Calculated properties

In₂Pu (P6/mmm) / DFT (r2SCAN) (remark: not the ground state; doubtful: it relaxed to a cell whose proportions differ from the given one's by over 8%) / magnetization M 2.03 μB per atom
IrMoO₉Ti (P4mm) / DFT (PBEsol) / magnetization M 0.03 μB per atom
CoIrLu₂ (P4/mmm), pressure: 2.5 GPa / LAK / magnetization M 0.13 μB per atom
B₃CCo₂Gd₂ (P1) / DFT (r2SCAN) / magnetization M 1.83 μB per atom
GaMn₂Ta (P4/mmm) / DFT (PBEsol) / magnetization M 0.54 μB per atom
FeIn₃Ir₄ (P4/mmm), lattice fixed to that of FeIr₄Al₃ / WC / magnetization M 0.49 μB per atom
AuCoFeV (Pmmm) / WC (remark: doubtful) / magnetization M 0.24 μB per atom
Ti4CoSe8 (C2/m) / HISS / magnetization M 0.14 μB per atom
Sr2CoIn2O6 (C2/m) / TPSS / magnetization M 0.27 μB per atom
InNiSe₈V₄ (F4̄3m) / vdW-DF2 (remark: doubtful) / magnetization M 0.50 μB per atom
Fe₂Mn₃Pd (P3m1), lattice fixed to that of Mn₃Fe₂Ni / DFT (r2SCAN) (remark: doubtful: a control may not isolate what it is meant to, or may not be quite as described) / magnetization M 2.77 μB per atom
Cu₅Fe (Cmmm) / DFT (PBEsol) / magnetization M 0.45 μB per atom